{"compound": "CdHg3Se2Te2", "space_group": "R3m", "system": "neutral Hg monovacancy (next to 4 Se), relative to the pure elements, supercell of 32 atoms", "method": "PET-MAD-S 1.6 (machine-learned potential)", "formation enthalpy [eV]": 1.71}
{"compound": "Cl2Pb", "system": "(001) slab, thickness ≈ 9 Å", "method": "LDA", "electron affinity (EA) [eV]": 3.47}
{"compound": "CuInRhZr (110)", "space_group": "F-43m", "system": "d_slab = 11.3 Å", "method": "WC", "density of states within about 0.2 eV of the Fermi energy [states/eV per atom]": 0.683}
{"compound": "MnIr4", "space_group": "I4/m", "system": "(001) surface, 7.6 Å film", "method": "HSEsol", "remark": "not the ground state", "vacuum work function [eV]": 5.20}
{"compound": "Mg2Zn2Al", "system": "(100) film, about 13 Å thick (on the ordered crystal's own axes), with Pb for the outermost Mg", "method": "HSE06", "vacuum work function [eV]": 3.97}
{"compound": "CNb2Sb", "space_group": "R-3m", "system": "Sn-for-Sb substitution, substituted fraction x = 1/13", "method": "r2SCAN+D3(BJ)", "remark": "doubtful", "substitution energy E_sub [eV]": 0.13}
{"compound": "B2MoNi", "space_group": "Pnma", "method": "r2SCAN-L", "density of states within about 0.4 eV of the Fermi energy [states/eV per atom]": 0.289}
{"compound": "Lu4Te3O4", "space_group": "C2/m", "method": "HSE06", "remark": "doubtful: the k-mesh, or the interpolation on it, may be too coarse", "median energy of optical transitions [eV]": 2.183}
{"compound": "V4N2PAs", "space_group": "P-6m2", "system": "(11-20) surface, 6.0 Å film", "method": "HSE06", "calculated band-gap energy [eV]": 0.00}
{"compound": "AgTi2", "space_group": "I4/mmm", "system": "Cd-for-Ti substitution, doped with 25% cadmium", "method": "PBEsol", "density of states within about 0.4 eV of the Fermi energy [states/eV per atom]": 1.024}
{"compound": "Ge2HfNi2 (100)", "space_group": "I4/mmm", "system": "d_slab = 3.8 Å", "method": "HISS", "vacuum work function [eV]": 4.61}
{"compound": "Ni2P2Sc", "space_group": "P-3m1", "system": "Zr-for-Sc substitution, substituted fraction x = 1/6", "method": "AM05", "density of states within about 0.4 eV of the Fermi energy [states/eV per atom]": 0.700}
{"compound": "Rh6Si4Y", "space_group": "P-6m2", "system": "neutral Rh monovacancy (4-fold site), relative to the pure elements, supercell of 33 atoms", "method": "PET-OMAD-S (machine-learned potential)", "formation enthalpy [eV]": 2.06}
{"compound": "Bi2Cu2LaO4S2", "space_group": "I4/mmm", "method": "LDA", "density of states within about 0.4 eV of the Fermi energy [states/eV per atom]": 0.365}
{"compound": "Br2IZr", "space_group": "Amm2", "system": "S-for-Br substitution (site 1 of 3), substituted fraction x = 1/16", "method": "LDA", "calculated highest occupied to lowest unoccupied eigenvalue gap [eV]": 0.000}
{"compound": "Co4Fe4NiPt", "space_group": "P4mm", "system": "Mo-for-Fe substitution (site 1 of 4), substituted fraction x = 1/16", "method": "r2SCAN+rVV10", "remark": "doubtful", "total magnetic moment per cell [Bohr magnetons]": 78.68}
{"compound": "AsCuGeSe", "space_group": "R3m", "system": "neutral Cu on the As site, relative to the pure elements, supercell of 28 atoms", "method": "LDA", "remark": "doubtful: it includes the strain energy of another functional's geometry", "formation enthalpy [eV]": 1.14}
{"compound": "AsCoO4", "space_group": "C2/m", "system": "2D sheet, 1L nanosheet", "method": "rVV10", "electron affinity (EA) [eV]": 6.09}
{"compound": "ringwoodite (Mg2O4Si)", "system": "Rh-for-Mg substitution, substituted fraction x = 1/8", "method": "r2SCAN+D3(BJ)-ATM", "total magnetic moment per cell [Bohr magnetons]": 1, "maximum atom-resolved spin moment [Bohr magnetons]": 0.737}
{"compound": "CoCu4Pt", "space_group": "P-3m1", "method": "PBEsol", "net magnetization [μB per atom]": 0.25}
{"compound": "Ni2PdPt (11-20)", "space_group": "R-3m", "system": "d_slab = 5.3 Å", "method": "PBEsol", "avg. NN distance rNN [Å]": 2.479, "vertical distance between the film's topmost and bottommost nuclei [Å]": 4.055, "closest atom–atom distance [Å]": 2.447}
{"compound": "Au2BiCu2Sn (100)", "space_group": "I4mm", "system": "d_slab = 6.3 Å", "method": "PBEsol", "remark": "doubtful", "density of states within about 0.2 eV of the Fermi energy [states/eV per atom]": 0.334}
{"compound": "CaCu11Si", "space_group": "P-1", "system": "neutral H interstitial, 26-atom cell", "method": "r2SCAN+D3(BJ)", "density of states within about 0.4 eV of the Fermi energy [states/eV per atom]": 0.295}
{"compound": "Ba2GeO6Zr", "space_group": "Fm-3m", "system": "neutral Zr monovacancy, 40-atom supercell", "method": "PBEsol", "remark": "doubtful: the moment doesn't fit the electron count, so bands are partly filled on this k-mesh", "calculated largest energy gap near the Fermi level [eV]": 3.983, "calculated highest occupied to lowest unoccupied eigenvalue gap [eV]": 0.000}
{"compound": "FeIn7Se8", "space_group": "Pm", "system": "middle one of the dopant pairs", "method": "r2SCAN+D3(BJ)", "remark": "doubtful", "defect–defect interaction energy (negative if attractive) [eV]": 0.033}
{"compound": "rhombohedral Bi2Te3", "system": "Se-for-Te substitution (6-fold site), substituted fraction x = 1/21", "method": "LDA", "substitution energy E_sub [eV]": -0.18}
{"compound": "Hf3GeO8", "space_group": "P2/m", "method": "HSE06", "calculated largest energy gap near the Fermi level [eV]": 4.334, "calculated highest occupied to lowest unoccupied eigenvalue gap [eV]": 4.334}
{"compound": "phi-AgIn2", "system": "Ir-for-In substitution, substituted fraction x = 1/16", "method": "HSE06", "substitution energy E_sub [eV]": 0.55}
{"compound": "CHf4N6Zr3", "space_group": "Cm", "system": "F-for-N substitution (site 6 of 6), substituted fraction x = 1/18", "method": "r2SCAN", "unit-cell edge length a [Å]": 5.612, "lattice parameter b [Å]": 3.241, "lattice parameter c [Å]": 18.64, "⟨d⟩ from the doped site to its 6 NNs [Å]": 2.487, "relative change in volume per atom [%]": 0.924}
{"compound": "AgMgPdPt", "space_group": "Pmmm", "system": "neutral Ag monovacancy, relative to the pure elements, supercell of 32 atoms", "method": "SOGGA11", "remark": "doubtful: it includes the strain energy of another functional's geometry", "formation enthalpy [eV]": 1.24}
{"compound": "Ti4W", "space_group": "P21/m", "system": "(010) surface, 6.9 Å film", "method": "rev-vdW-DF2", "remark": "doubtful: it includes the strain energy of another functional's geometry", "surface energy per unit area [J/m2]": 2.19}
{"compound": "KBiSe2", "space_group": "R3m", "system": "(11-20) surface, 6.3 Å film", "method": "PBEsol+D3(BJ)", "VBM depth below vacuum [eV]": 4.30}